DFT results

| Crystal | Space group | Case | measured | Method | Remark | Average electron effective mass [mₑ] |
|---|---|---|---|---|---|---|
| cubic tungstia | - | +1.5% biaxial strain in the (110) plane, other dimensions held | unstrained WO3 (P21/c): electron mass 0.9 m_e (298 K, approximate value) | rVV10 | doubtful | 0.25 |
| Ag6 Cd1 Cl8 | Fm$\bar{3}$m, cubic | - | - | PBEsol | - | 0.27 |
| ordered AlP$_{0.5}$As$_{0.5}$ | R3m, rhombohedral | - | - | WC | - | 0.32 |
| strontium diiodide | Fm$\bar{3}$m, cubic | - | - | PBE | - | 0.54 |
| O5 Sn1 W1 | Pm, monoclinic | - | - | WC | doubtful | 0.46 |
| Br1 Cs2 I5 Sn1 | I4mm, tetragonal | - | - | vdW-DF | doubtful: the gap is so narrow that the bands may be inverted | 0.24 |
| Na2O | Fm-3m | - | - | optB88-vdW | - | 0.33 |
| Ga1 In1 O3 | R3c, rhombohedral | -3% biaxial strain in the (11-20) plane | - | PBE | - | 0.18 |
| Au2 S4 Si1 Zn1 | I$\bar{4}$2m, tetragonal | - | - | r2SCAN | - | 0.15 |
| InGa2AlO6 | R3 | -0.5% biaxial strain in the (0001) plane | - | WC | - | 0.24 |
| Hf1 Pt1 S2 Se2 | Pm, monoclinic | - | - | PBE+D3(BJ) | - | 0.50 |
| tetragonal bismuth(III) oxybromide | P4/nmm, tetragonal | -0.75% uniaxial strain along [100] | - | LDA | - | 0.38 |
| ordered Hf$_{0.75}$Zr$_{0.25}$O$_{2}$ | I$\bar{4}$2m, tetragonal | -2.4% biaxial strain in the (100) plane | - | PBE | - | 0.81 |
| Al2NP | P-6m2 | - | - | r2SCAN+D3(BJ) | - | 0.16 |
| ordered In$_{0.25}$Ga$_{0.375}$Al$_{0.375}$N | Pm, monoclinic | +1% biaxial strain in the (100) plane, other dimensions held | - | PBEsol | - | 0.17 |
| ordered AlSb$_{0.25}$As$_{0.75}$ | P$\bar{4}$3m, cubic | - | - | SCAN | - | 0.19 |
| Cd1 S2 Sn1 | P$\bar{6}$m2, hexagonal | on the lattice of SnHgS2 | - | rev-vdW-DF2 | doubtful: the gap is so narrow that the bands may be inverted | 0.21 |
| MgCdS2 | R-3m | - | - | PBE | - | 0.29 |
| dwornikite (H$_{2}$NiSO$_{5}$) | - | - | - | PBE | doubtful | 4.28 |
| Al1 As3 Ga1 In1 | Pmm2, orthorhombic | - | - | SCAN | - | 0.06 |
| rock-salt CaS | Fm-3m | - | - | WC | - | 0.42 |
| ordered Ga$_{0.4}$Al$_{0.6}$P$_{0.6}$As$_{0.4}$ | Cm, monoclinic | -4.5% biaxial strain in the (100) plane | - | PBE | - | 0.35 |
| O1 Sb2 Te2 | - | nanosheet, -0.75% biaxial strain in its plane | - | PBE | - | 0.81 |
| ordered GaP$_{0.2}$As$_{0.8}$ | I$\bar{4}$m2, tetragonal | - | - | LAK | - | 0.07 |
| ilmenite NaSbO3 | R-3 | - | - | GLLB-SC | - | 0.51 |
| ordered W$_{0.5}$Mo$_{0.5}$Se$_{1.5}$Te$_{0.5}$ | - | nanosheet, +0.75% uniaxial strain in its plane, at right angles to a shortest lattice vector | - | RPBE | - | 0.48 |
| ordered AgCl$_{0.25}$I$_{0.75}$ | P3m1, trigonal | +2% uniaxial strain along [11-20], other dimensions held | - | PBE+D3(BJ) | - | 0.24 |
| phenacite-type trigermanium tetranitride | - | +1.5% uniaxial strain along [0001] | - | PBE | - | 0.21 |
| geikielite (MgTiO3) | R-3 | -3% uniaxial strain along [11-20] | - | PBE | doubtful: the k-points may have missed a band edge, or a crossing of bands | 3.25 |
| Br6 Hg1 Sn1 | - | nanosheet | - | LDA+U | doubtful | 0.96 |
| YScSi2O7 | C2 | - | - | r2SCAN | - | 1.82 |
| tellurium(IV) fluoride | P2$_{1}$2$_{1}$2$_{1}$, orthorhombic | - | - | PBEsol+D3(BJ) | - | 1.16 |